First-principles data

[PBEsol ΔSCF on r²SCAN+rVV10 geometries] clean (110) face of TiO2 in the rutile structure, C atom (in C2H6Al; bonded to 3 H and Al; C-Al 1.98 Å) of the adsorbed product of the step AlMe3 → AlMe2* + Me*, adsorbed at a surface density of 0.87 × 10¹⁴ per cm² (remark: its lab check passed, but had no case like this; the product may have lower forms): C 1s binding energy (referenced to the vacuum level of the adsorbate-free surface, calibrated to one measured line) = 288.75 eV
[RPBE] hexagonal TaN (P-6m2), WC prototype, [2-1-13] tensile loading, all other stresses zero (remark: past the first instability in r2SCAN): true tensile stress σ at ε = 15% = 41.9 GPa, true tensile stress σ at ε = 17.5% = 42.2 GPa, true tensile stress σ at ε = 20% = 41.4 GPa, true tensile stress σ at ε = 22.5% = 38.6 GPa
[harmonic transition-state theory on r²SCAN+rVV10//rev-vdW-DF2] dissociation of adsorbed TaCl5 into adsorbed TaCl4 and adsorbed Cl on the Al-terminated (110) surface of Al3Ta precovered with 7.2 Cl per nm², surface cell area 1.4 nm² (remark: the same calculation in rev-vdW-DF2 missed its lab check on clean surfaces' barriers; the barrier may be far too high, as the path may not begin at the reactant's lowest pose; the surface itself rearranges; counts from the reactant's rearranged layer; may include a further rebuilding of the surface; DFT didn't follow the whole path; may be too fast, as any rise to the separated fragments isn't counted): log₁₀ of the reaction probability per gas-surface collision at 300 °C, without blocking by the layer = -10.2
[ωB97M-V//ωB97X-D3(BJ)] gaseous VCp(OH), name: (cyclopentadienyl)(hydroxo)vanadium: V(3d) character of the hole left by vertical ionisation = 73 %, V(4s) character of the hole left by vertical ionisation = 20 %, r.m.s. radius of the orbital that loses an electron on vertical ionisation = 1.3 Å
[ωB97M-V//ωB97X-D3(BJ)] Ti(CH2)Cl3 + HCl abstraction channel of the gas-phase Cl + Ti(CH3)Cl3 reaction: Eckart transmission coefficient for the highest-energy transition state at 100 °C = 1.3, Eckart transmission coefficient for the highest-energy transition state at 200 °C = 1.2, Eckart transmission coefficient for the highest-energy transition state at 300 °C = 1.1, Eckart transmission coefficient for the highest-energy transition state at 400 °C = 1.1
[ωB97M-V/C-PCM//B3LYP-D4] oxidation of the In–P bond in the InP cluster model In(OH)2(H2O)-PH2 by H2O2 in aqueous solution, microsolvated by 2 additional H2O, c(etchant) = 1 mol/L, oxidation in multiple steps (remark: this method missed its lab check; probably too high, as this functional overestimates saddles with a long O-O bond; includes the metal's uptake of water; the metal may hold too few waters): Gibbs energy of the first transition state relative to the separated reactants (P-O forms, O-O breaks and H transfer, 25 °C) = 103.4 kJ/mol
[rev-vdW-DF2] Cu(CH3N(CH2)CH2CH(CH3)O) adsorbed on Al/Cu-terminated θ-CuAl2(101) (remark: the surface itself rearranges): nearest surface Al distance from adsorbate Cu = 2.42 Å, shortest Cu_ads–Cu_surf distance = 2.54 Å, nearest surface Al distance from adsorbate C = 2.43 Å, nearest surface Al distance from adsorbate N = 1.99 Å, nearest surface Al distance from adsorbate O = 1.82 Å, nearest surface Cu distance from adsorbate O = 2.07 Å
[DFT (PBEsol)] 4H-SiC(0001) slab with one OH adsorbed on every first-layer Si atom, band of the bend of OH bonded to Si (the lower in wavenumber of 2 such; 10 modes per cell) at the reacting site before the step O-H* + HfCl4 → O-HfCl3* + HCl, cell area 1.0 nm² (remark: not checked against measurements; an idealized termination; rough, from few k-points): I_IR per cell (in-plane, x + y) = 200 km/mol
[HSE06 hybrid DFT] oxygen-vacancy–fluorine complex near the interface of an amorphous ZrO2 film on amorphous Al2O3, 0.6 Å into the a-ZrO2 from interface 1 (remark: one site in one model; not checked against measurements): energy released on binding a free F atom, with the defect in charge state +1 both before and after = 6.19 eV, binding energy with respect to atomic F (positive = exothermic binding) at E_F = E_C of amorphous ZrO2 = 5.14 eV
[r2SCAN meta-GGA] Ga-Zn-O in the amorphous phase (Ga:Zn at. ratio 1:1), Zn atom (bonded to 4 O; 3.36 Å from the defect) at an O vacancy holding one H (charge -1; as H on metal; the missing O was bonded to 2 Ga and 1 Zn; nearest metals Zn at 1.7 Å, Ga at 1.7 Å, Ga at 2.1 Å, Zn at 3.4 Å and Ga at 3.5 Å) (remark: not checked against measurements; a learned potential made the glass; metals trap two of the electrons; without the cell's charged background, about 0.2 eV higher per unit of positive charge; with the core hole its sign may differ): initial-state Zn 1s core-level binding energy shift relative to the Zn average in the defect-free film = -0.39 eV, initial-state ΔBE(Zn 1s) vs. the same atom without the defect = -0.02 eV
[RPBE at r²SCAN's lattice] zinc blende GaAs, (O_As–Si_Ga) defect complex, q = +2, point group Cs: d(O–Si) at the defect (64-atom host supercell, 1 k-point) = 1.656 Å
[r2SCAN meta-GGA] amorphous mixed oxide of indium, gallium and zinc in the atomic proportions 10:1:1, Zn atom (neighbours O at 1.92, 2.04 and 2.07 Å; H at 1.65 Å; nearest metal Zn at 3.22 Å; 1.65 Å from the defect) at an O vacancy holding one H (charge -1; as H on metal; the missing O was bonded to 3 In and 1 Zn; nearest metals In at 2.1 Å, In at 2.1 Å, Zn at 2.2 Å, In at 2.6 Å and Zn at 3.7 Å) (remark: not checked against measurements; a learned potential made the glass; it may ionize in a larger cell; metals trap two of the electrons, and in HSE06 such forms are almost never as stable as charge +1; without the cell's charged background, about 0.2 eV higher per unit of positive charge; with the core hole its sign may differ): initial-state Zn 1s core-level binding energy shift relative to the Zn average in the defect-free film = 0.46 eV, initial-state ΔBE(Zn 1s) vs. the same atom without the defect = 0.53 eV